Relaxed structures from a DFT study of a kink in the step along [1-11] on the (110) surface of NiAl (Pm-3m); unreconstructed

They can include metastable forms, forms that only their symmetry keeps from distorting, and reference structures, such as a clean host or a free molecule. Many lattices were held, and may come from another functional.

A slab (33 Al and 34 Ni atoms), relaxed in PBEsol:
67
Lattice="8.5887 0 0 3.8172 7.6938 0 0 0 23.7" pbc="T T F"
Al 1.884 2.319 6.229
Ni 4.18 1.773 6.257
Al 5.715 3.591 6.487
Ni 8.095 3.024 6.563
Ni 3.333 4.22 6.84
Al 9.549 4.883 6.789
Al 4.785 6.163 7.136
Ni 7.154 5.463 7.179
Al 8.606 7.45 7.442
Ni 10.998 6.701 7.508
Ni 2.412 0.379 7.744
Al 8.57 1.018 7.794
Ni 6.217 1.68 8.037
Al 3.808 2.396 8.388
Ni 9.977 3.004 8.535
Al 7.608 3.676 8.718
Ni 5.248 4.36 8.887
Al 2.851 4.956 9.048
Ni 9.06 5.644 9.175
Al 6.681 6.295 9.376
Ni 4.302 6.942 9.506
Al 10.502 7.586 9.686
Ni 4.322 0.522 9.87
Al 1.923 1.173 10.056
Ni 8.138 1.813 10.204
Al 5.745 2.472 10.398
Ni 3.361 3.146 10.652
Al 9.54 3.787 10.789
Ni 7.133 4.466 10.984
Al 4.759 5.114 11.167
Ni 10.952 5.769 11.314
Al 8.578 6.401 11.498
Ni 6.191 7.057 11.699
Al 0 0 11.85
Ni 6.215 0.637 12.001
Al 3.828 1.292 12.202
Ni 1.454 1.925 12.386
Al 7.647 2.579 12.533
Ni 5.273 3.228 12.716
Al 2.866 3.907 12.911
Ni 9.045 4.548 13.048
Al 6.66 5.222 13.302
Ni 4.268 5.881 13.496
Al 10.483 6.521 13.644
Ni 8.084 7.172 13.83
Al 1.903 0.108 14.014
Ni 8.104 0.752 14.194
Al 5.725 1.398 14.324
Ni 3.346 2.05 14.525
Al 9.555 2.738 14.652
Ni 7.158 3.334 14.813
Al 4.797 4.018 14.982
Ni 2.429 4.69 15.165
Al 8.598 5.298 15.312
Ni 6.189 6.014 15.663
Al 3.836 6.676 15.906
Ni 9.994 7.315 15.956
Ni 1.408 0.993 16.192
Al 3.8 0.244 16.258
Ni 5.252 2.23 16.521
Al 7.621 1.531 16.564
Al 2.857 2.811 16.911
Ni 9.073 3.473 16.86
Ni 4.311 4.67 17.137
Al 6.691 4.103 17.213
Ni 8.226 5.921 17.443
Al 10.521 5.375 17.471

A slab (34 Al and 33 Ni atoms), relaxed in PBEsol:
67
Lattice="8.5887 0 0 3.8172 7.6938 0 0 0 23.7" pbc="T T F"
Al 4.287 1.68 6.122
Ni 1.883 2.385 6.396
Al 8.094 2.926 6.38
Al 3.333 4.257 6.611
Ni 5.707 3.6 6.691
Al 7.163 5.524 6.949
Ni 9.539 4.838 7.002
Ni 4.765 6.08 7.349
Al 10.975 6.821 7.302
Al 2.363 0.374 7.619
Ni 8.588 7.411 7.593
Ni 8.623 1.022 7.926
Al 6.236 1.683 8.038
Ni 3.807 2.359 8.376
Al 10.008 3.029 8.548
Ni 7.609 3.683 8.699
Al 5.232 4.313 8.88
Ni 2.858 4.984 9.023
Al 9.06 5.627 9.203
Ni 6.676 6.282 9.339
Al 4.296 6.93 9.543
Ni 10.518 7.583 9.671
Al 4.31 0.519 9.87
Ni 1.938 1.16 10.048
Al 8.126 1.826 10.229
Ni 5.745 2.474 10.41
Al 3.34 3.138 10.625
Ni 9.532 3.814 10.805
Al 7.146 4.45 10.979
Ni 4.757 5.116 11.153
Al 10.966 5.757 11.326
Ni 8.579 6.417 11.509
Al 6.198 7.043 11.682
Ni 0 0 11.85
Al 6.208 0.651 12.018
Ni 3.827 1.277 12.191
Al 1.44 1.937 12.374
Ni 7.649 2.578 12.547
Al 5.26 3.243 12.721
Ni 2.874 3.88 12.895
Al 9.066 4.556 13.075
Ni 6.661 5.22 13.29
Al 4.28 5.868 13.471
Ni 10.468 6.533 13.652
Al 8.096 7.175 13.83
Ni 1.887 0.111 14.029
Al 8.11 0.764 14.157
Ni 5.73 1.412 14.361
Al 3.346 2.067 14.497
Ni 9.548 2.71 14.677
Al 7.174 3.38 14.82
Ni 4.797 4.01 15.001
Al 2.398 4.665 15.152
Ni 8.599 5.334 15.324
Al 6.17 6.011 15.662
Ni 3.783 6.672 15.774
Ni 3.818 0.282 16.107
Al 10.043 7.32 16.081
Al 1.431 0.873 16.398
Ni 7.641 1.613 16.351
Ni 2.867 2.856 16.698
Al 5.243 2.17 16.751
Ni 6.699 4.094 17.009
Al 9.073 3.437 17.089
Al 4.312 4.768 17.32
Ni 10.523 5.309 17.304
Al 8.118 6.014 17.578

A slab (52 Al and 53 Ni atoms), relaxed in PBEsol:
105
Lattice="11.804 0 0 0 8.5887 0 0 0 24" pbc="T T F"
Ni 3.431 1.089 6.199
Al 5.858 1.493 6.172
Ni 8.221 2.017 6.426
Al 10.737 2.423 6.375
Al 3.8 3.397 6.513
Ni 1.327 2.87 6.618
Al 8.676 4.323 6.699
Ni 6.229 3.819 6.82
Al 1.735 5.241 6.947
Ni 11.11 4.746 7.028
Al 6.609 6.2 7.176
Ni 4.181 5.664 7.254
Al 11.47 7.137 7.375
Ni 9.057 6.582 7.468
Ni 2.096 7.594 7.638
Al 4.514 8.063 7.584
Al 9.368 0.412 7.777
Ni 6.957 8.56 7.812
Ni 11.79 0.9 8.038
Al 2.368 1.415 8.213
Ni 4.813 1.889 8.372
Al 7.252 2.384 8.483
Ni 9.693 2.818 8.574
Al 0.337 3.327 8.69
Ni 2.782 3.813 8.813
Al 5.21 4.288 8.908
Ni 7.658 4.758 9.016
Al 10.084 5.216 9.12
Ni 0.711 5.73 9.223
Al 3.125 6.215 9.333
Ni 5.558 6.714 9.426
Al 7.986 7.159 9.545
Ni 10.415 7.642 9.623
Al 1.043 8.111 9.784
Ni 3.487 0.018 9.908
Al 5.915 0.475 10.018
Ni 8.361 0.946 10.117
Al 10.776 1.41 10.245
Ni 1.395 1.91 10.424
Al 3.815 2.39 10.534
Ni 6.25 2.873 10.659
Al 8.687 3.328 10.749
Ni 11.12 3.802 10.867
Al 1.742 4.301 10.972
Ni 4.18 4.789 11.076
Al 6.604 5.26 11.171
Ni 9.033 5.734 11.272
Al 11.456 6.213 11.394
Ni 2.073 6.696 11.523
Al 4.505 7.171 11.65
Ni 6.94 7.642 11.753
Al 9.376 8.113 11.863
Ni 0 0 12
Al 2.428 0.475 12.137
Ni 4.864 0.947 12.247
Al 7.299 1.418 12.35
Ni 9.731 1.893 12.477
Al 0.348 2.376 12.606
Ni 2.771 2.854 12.728
Al 5.2 3.329 12.829
Ni 7.624 3.8 12.924
Al 10.062 4.288 13.028
Ni 0.684 4.787 13.133
Al 3.117 5.261 13.251
Ni 5.554 5.716 13.341
Al 7.989 6.199 13.466
Ni 10.409 6.678 13.576
Al 1.028 7.179 13.755
Ni 3.443 7.643 13.883
Al 5.889 8.114 13.982
Ni 8.317 8.57 14.092
Al 10.761 0.478 14.216
Ni 1.389 0.947 14.377
Al 3.818 1.43 14.455
Ni 6.246 1.875 14.574
Al 8.679 2.373 14.667
Ni 11.093 2.858 14.777
Al 1.72 3.372 14.88
Ni 4.146 3.831 14.984
Al 6.594 4.301 15.092
Ni 9.022 4.775 15.187
Al 11.467 5.262 15.31
Ni 2.111 5.77 15.426
Al 4.552 6.205 15.517
Ni 6.991 6.7 15.628
Al 9.436 7.174 15.787
Ni 0.014 7.689 15.962
Ni 4.847 0.029 16.188
Al 2.436 8.177 16.223
Al 7.29 0.525 16.416
Ni 9.708 0.995 16.362
Ni 2.747 2.007 16.532
Al 0.334 1.452 16.625
Ni 7.623 2.924 16.746
Al 5.195 2.388 16.824
Ni 0.694 3.842 16.972
Al 10.069 3.347 17.053
Ni 5.575 4.77 17.18
Al 3.128 4.266 17.301
Ni 10.477 5.719 17.382
Al 8.004 5.192 17.487
Al 1.067 6.166 17.625
Ni 3.583 6.571 17.574
Al 5.946 7.096 17.828
Ni 8.373 7.5 17.801

A slab (53 Al and 52 Ni atoms), relaxed in PBEsol:
105
Lattice="11.804 0 0 0 8.5887 0 0 0 24" pbc="T T F"
Al 3.565 1.053 6.101
Ni 5.86 1.58 6.324
Al 8.32 1.966 6.283
Al 1.361 2.907 6.45
Ni 10.663 2.499 6.53
Al 6.236 3.881 6.599
Ni 3.779 3.35 6.699
Al 11.107 4.799 6.817
Ni 8.665 4.297 6.928
Ni 1.741 5.209 7.146
Al 4.165 5.726 7.066
Al 9.045 6.68 7.279
Ni 6.624 6.131 7.365
Al 2.073 7.596 7.485
Ni 11.48 7.055 7.596
Ni 4.526 8.077 7.675
Al 6.948 8.542 7.682
Ni 9.391 0.439 7.929
Al 11.782 0.888 7.893
Ni 2.38 1.387 8.191
Al 4.832 1.922 8.382
Ni 7.254 2.364 8.473
Al 9.697 2.859 8.59
Ni 0.332 3.29 8.677
Al 2.769 3.803 8.801
Ni 5.209 4.294 8.915
Al 7.642 4.76 9.015
Ni 10.079 5.247 9.121
Al 0.705 5.698 9.242
Ni 3.135 6.227 9.331
Al 5.552 6.695 9.438
Ni 7.984 7.189 9.522
Al 10.419 7.639 9.677
Ni 1.046 8.133 9.743
Al 3.483 0.002 9.892
Ni 5.934 0.482 10.013
Al 8.351 0.948 10.132
Ni 10.791 1.428 10.245
Al 1.394 1.9 10.386
Ni 3.828 2.399 10.558
Al 6.254 2.861 10.646
Ni 8.688 3.347 10.754
Al 11.118 3.812 10.855
Ni 1.746 4.293 10.974
Al 4.169 4.781 11.076
Ni 6.597 5.267 11.169
Al 9.029 5.74 11.28
Ni 11.455 6.212 11.408
Al 2.071 6.697 11.527
Ni 4.498 7.168 11.638
Al 6.937 7.644 11.757
Ni 9.366 8.116 11.888
Al 0 0 12
Ni 2.438 0.473 12.112
Al 4.867 0.944 12.243
Ni 7.306 1.421 12.362
Al 9.733 1.892 12.473
Ni 0.349 2.377 12.592
Al 2.775 2.849 12.72
Ni 5.207 3.322 12.831
Al 7.635 3.807 12.924
Ni 10.059 4.296 13.026
Al 0.686 4.776 13.145
Ni 3.116 5.242 13.246
Al 5.55 5.727 13.354
Ni 7.976 6.19 13.442
Al 10.41 6.689 13.614
Ni 1.013 7.16 13.755
Al 3.453 7.641 13.868
Ni 5.87 8.106 13.987
Al 8.321 8.586 14.108
Ni 10.758 0.455 14.257
Al 1.385 0.95 14.323
Ni 3.82 1.4 14.478
Al 6.252 1.893 14.562
Ni 8.67 2.362 14.669
Al 11.099 2.891 14.758
Ni 1.725 3.342 14.879
Al 4.162 3.829 14.985
Ni 6.595 4.294 15.085
Al 9.035 4.786 15.199
Ni 11.472 5.298 15.323
Al 2.107 5.73 15.41
Ni 4.55 6.224 15.527
Al 6.972 6.667 15.618
Ni 9.424 7.202 15.809
Al 0.022 7.7 16.107
Ni 2.413 8.15 16.071
Al 4.856 0.047 16.318
Ni 7.278 0.512 16.325
Ni 0.324 1.534 16.404
Al 9.731 0.993 16.515
Ni 5.18 2.457 16.635
Al 2.759 1.909 16.721
Al 7.639 2.863 16.934
Ni 10.063 3.38 16.854
Ni 3.139 4.292 17.072
Al 0.697 3.79 17.183
Ni 8.025 5.239 17.301
Al 5.568 4.708 17.401
Ni 1.141 6.09 17.47
Al 10.444 5.681 17.55
Al 3.484 6.623 17.717
Ni 5.944 7.008 17.676
Al 8.24 7.536 17.899

A slab (16 Al and 16 Ni atoms), relaxed in PBEsol:
32
Lattice="4.9587 0 0 1.6529 8.4281 0 0 0 20.4" pbc="T T F"
Al 4.977 8.376 6.081
Ni 0.794 0.007 6.246
Al 1.676 2.186 6.483
Ni 4.151 2.155 6.715
Al 5.05 4.397 7.005
Ni 2.581 4.309 7.219
Al 3.378 6.614 7.483
Ni 5.902 6.63 7.607
Ni 2.43 0.525 8.324
Al 4.925 0.535 8.33
Ni 0.837 2.786 8.87
Al 3.307 2.761 8.864
Al 1.705 5.028 9.33
Ni 4.204 5.05 9.283
Ni 2.561 7.286 9.835
Al 5.014 7.281 9.839
Al 1.598 1.147 10.561
Ni 4.051 1.142 10.565
Ni 2.407 3.378 11.117
Al 4.907 3.4 11.07
Ni 5.775 5.642 11.53
Al 3.305 5.667 11.536
Al 1.686 7.894 12.07
Ni 4.181 7.904 12.076
Ni 0.709 1.798 12.793
Al 3.233 1.814 12.917
Ni 4.031 4.119 13.181
Al 1.562 4.031 13.395
Ni 2.461 6.273 13.685
Al 4.936 6.243 13.917
Ni 5.817 8.422 14.154
Al 1.634 0.052 14.319

A slab (25 Al and 26 Ni atoms), relaxed in PBEsol:
51
Lattice="8.5887 0 0 3.8172 7.6938 0 0 0 20.9" pbc="T T F"
Ni 10.884 6.997 6.295
Al 8.583 7.537 6.274
Al 8.598 1.115 6.523
Ni 2.386 0.554 6.602
Al 3.847 2.402 6.813
Ni 6.216 1.733 6.887
Ni 10.049 2.984 7.195
Al 7.679 3.674 7.157
Al 2.917 4.965 7.448
Ni 5.304 4.207 7.526
Ni 9.131 5.588 7.751
Al 6.686 6.222 7.792
Ni 4.331 6.897 8.078
Al 10.499 7.61 8.436
Ni 4.255 0.548 8.581
Al 1.877 1.204 8.755
Ni 8.11 1.874 8.93
Al 5.725 2.473 9.093
Ni 3.353 3.14 9.207
Al 9.562 3.805 9.386
Ni 7.197 4.441 9.519
Al 4.795 5.078 9.696
Ni 11.039 5.704 9.869
Al 8.617 6.374 10.044
Ni 6.225 7.007 10.171
Al 0 0 10.45
Ni 6.181 0.687 10.729
Al 3.788 1.32 10.856
Ni 1.366 1.99 11.031
Al 7.61 2.616 11.204
Ni 5.208 3.253 11.381
Al 2.844 3.889 11.514
Ni 9.053 4.553 11.693
Al 6.681 5.221 11.807
Ni 4.296 5.82 11.97
Al 10.529 6.49 12.145
Ni 8.151 7.146 12.319
Al 1.907 0.083 12.464
Ni 8.075 0.797 12.822
Al 5.72 1.472 13.108
Ni 3.275 2.106 13.149
Ni 7.102 3.487 13.374
Al 9.489 2.729 13.452
Al 4.727 4.02 13.743
Ni 2.357 4.71 13.705
Ni 6.19 5.961 14.013
Al 8.559 5.292 14.087
Ni 10.02 7.14 14.298
Al 3.808 6.579 14.377
Al 3.823 0.156 14.626
Ni 1.522 0.696 14.605

A slab (26 Al and 25 Ni atoms), relaxed in PBEsol:
51
Lattice="8.5887 0 0 3.8172 7.6938 0 0 0 20.9" pbc="T T F"
Al 10.958 6.899 6.163
Al 2.37 0.453 6.433
Ni 8.561 7.594 6.419
Al 6.196 1.773 6.639
Ni 8.567 1.127 6.744
Ni 3.821 2.36 7.026
Al 10.037 3.041 6.967
Al 5.268 4.337 7.315
Ni 7.644 3.586 7.371
Ni 2.879 4.926 7.601
Al 9.058 5.575 7.622
Ni 6.737 6.229 7.94
Al 4.333 6.894 8.061
Ni 10.48 7.597 8.416
Al 4.279 0.557 8.58
Ni 1.882 1.22 8.752
Al 8.093 1.836 8.932
Ni 5.726 2.5 9.052
Al 3.347 3.141 9.227
Ni 9.57 3.79 9.361
Al 7.175 4.431 9.562
Ni 4.814 5.08 9.676
Al 11.007 5.722 9.866
Ni 8.64 6.353 10.03
Al 6.222 7.025 10.218
Ni 0 0 10.45
Al 6.184 0.669 10.682
Ni 3.766 1.341 10.87
Al 1.399 1.972 11.034
Ni 7.591 2.614 11.224
Al 5.231 3.263 11.338
Ni 2.836 3.904 11.539
Al 9.059 4.553 11.673
Ni 6.68 5.194 11.848
Al 4.313 5.858 11.968
Ni 10.524 6.474 12.148
Al 8.127 7.137 12.32
Ni 1.926 0.097 12.484
Al 8.073 0.8 12.839
Ni 5.668 1.465 12.96
Al 3.348 2.119 13.278
Ni 9.526 2.768 13.299
Ni 4.762 4.108 13.529
Al 7.138 3.357 13.585
Al 2.369 4.653 13.933
Ni 8.585 5.334 13.874
Ni 3.839 6.567 14.156
Al 6.21 5.921 14.261
Ni 3.845 0.1 14.481
Al 10.036 7.24 14.467
Al 1.448 0.795 14.737

A slab (39 Al and 40 Ni atoms), relaxed in PBEsol:
79
Lattice="11.804 0 0 0 8.5887 0 0 0 21" pbc="T T F"
Ni 11.482 7.335 6.184
Al 2.088 7.722 6.162
Al 6.934 0.088 6.405
Ni 4.439 8.254 6.433
Al 11.794 1.055 6.531
Ni 9.326 0.534 6.643
Al 4.863 1.977 6.725
Ni 2.423 1.463 6.831
Al 9.731 2.891 6.968
Ni 7.293 2.405 7.075
Al 2.819 3.833 7.19
Ni 0.375 3.319 7.276
Al 7.698 4.778 7.393
Ni 5.276 4.23 7.496
Al 0.75 5.708 7.571
Ni 10.145 5.223 7.65
Ni 3.214 6.192 7.793
Al 5.6 6.649 7.776
Ni 8.025 7.14 8.026
Al 10.391 7.639 8.185
Ni 1.032 8.132 8.353
Al 3.449 0.027 8.477
Ni 5.866 0.491 8.599
Al 8.315 0.975 8.715
Ni 10.75 1.454 8.846
Al 1.383 1.929 8.926
Ni 3.823 2.397 9.071
Al 6.254 2.862 9.174
Ni 8.703 3.359 9.267
Al 11.124 3.833 9.363
Ni 1.768 4.338 9.434
Al 4.195 4.778 9.567
Ni 6.645 5.28 9.625
Al 9.067 5.721 9.775
Ni 11.52 6.224 9.869
Al 2.13 6.678 9.977
Ni 4.574 7.166 10.081
Al 6.972 7.631 10.206
Ni 9.39 8.108 10.366
Al 0 0 10.5
Ni 2.414 0.481 10.634
Al 4.832 0.958 10.794
Ni 7.23 1.423 10.919
Al 9.674 1.911 11.023
Ni 0.284 2.365 11.131
Al 2.737 2.867 11.225
Ni 5.159 3.308 11.375
Al 7.609 3.811 11.433
Ni 10.036 4.251 11.566
Al 0.68 4.756 11.637
Ni 3.101 5.229 11.733
Al 5.55 5.727 11.826
Ni 7.981 6.191 11.929
Al 10.421 6.66 12.074
Ni 1.054 7.135 12.154
Al 3.489 7.613 12.285
Ni 5.938 8.098 12.401
Al 8.355 8.562 12.523
Ni 10.772 0.457 12.647
Al 1.413 0.95 12.815
Ni 3.779 1.449 12.974
Al 6.204 1.94 13.224
Ni 8.59 2.397 13.207
Ni 1.659 3.365 13.35
Al 11.054 2.881 13.429
Ni 6.528 4.359 13.504
Al 4.107 3.81 13.607
Ni 11.429 5.27 13.724
Al 8.985 4.756 13.81
Ni 4.511 6.184 13.925
Al 2.073 5.697 14.032
Ni 9.381 7.125 14.169
Al 6.941 6.612 14.275
Ni 2.478 8.054 14.357
Al 0.01 7.534 14.469
Ni 7.366 0.334 14.567
Al 4.87 8.501 14.595
Al 9.717 0.867 14.838
Ni 0.322 1.254 14.816

A slab (40 Al and 39 Ni atoms), relaxed in PBEsol:
79
Lattice="11.804 0 0 0 8.5887 0 0 0 21" pbc="T T F"
Al 11.595 7.26 6.081
Ni 2.073 7.803 6.317
Al 4.511 8.196 6.286
Al 9.336 0.546 6.474
Ni 6.844 0.133 6.551
Al 2.406 1.52 6.62
Ni 11.75 0.976 6.699
Al 7.277 2.434 6.835
Ni 4.833 1.936 6.956
Al 0.352 3.349 7.08
Ni 9.72 2.843 7.165
Al 5.243 4.302 7.294
Ni 2.815 3.764 7.391
Al 10.093 5.216 7.485
Ni 7.69 4.68 7.598
Ni 0.758 5.7 7.671
Al 3.163 6.176 7.683
Ni 5.612 6.659 7.911
Al 7.994 7.106 7.882
Ni 10.408 7.6 8.154
Al 1.031 8.146 8.362
Ni 3.436 0.021 8.473
Al 5.863 0.5 8.61
Ni 8.295 0.94 8.693
Al 10.739 1.433 8.812
Ni 1.366 1.926 8.956
Al 3.806 2.396 9.062
Ni 6.248 2.871 9.179
Al 8.687 3.318 9.27
Ni 11.13 3.839 9.35
Al 1.75 4.305 9.47
Ni 4.198 4.818 9.535
Al 6.625 5.246 9.668
Ni 9.065 5.746 9.723
Al 11.495 6.195 9.869
Ni 2.128 6.698 9.98
Al 4.541 7.163 10.1
Ni 6.99 7.629 10.199
Al 9.385 8.101 10.339
Ni 0 0 10.5
Al 2.419 0.488 10.661
Ni 4.814 0.96 10.801
Al 7.263 1.425 10.9
Ni 9.676 1.891 11.02
Al 0.309 2.394 11.131
Ni 2.739 2.843 11.277
Al 5.179 3.343 11.332
Ni 7.606 3.771 11.465
Al 10.054 4.284 11.53
Ni 0.675 4.75 11.65
Al 3.117 5.271 11.73
Ni 5.556 5.718 11.821
Al 7.998 6.193 11.938
Ni 10.438 6.663 12.044
Al 1.065 7.156 12.188
Ni 3.509 7.649 12.307
Al 5.941 8.089 12.39
Ni 8.368 8.568 12.527
Al 10.773 0.442 12.638
Ni 1.396 0.989 12.846
Al 3.81 1.483 13.118
Ni 6.192 1.93 13.089
Al 8.641 2.412 13.317
Ni 11.047 2.889 13.329
Ni 4.114 3.909 13.402
Al 1.711 3.372 13.515
Ni 8.989 4.825 13.609
Al 6.561 4.286 13.706
Ni 2.084 5.745 13.835
Al 11.452 5.24 13.92
Ni 6.971 6.653 14.044
Al 4.527 6.155 14.165
Ni 0.054 7.613 14.301
Al 9.398 7.068 14.38
Ni 4.96 8.455 14.449
Al 2.468 8.042 14.526
Al 7.293 0.393 14.714
Ni 9.731 0.785 14.683
Al 0.209 1.329 14.919
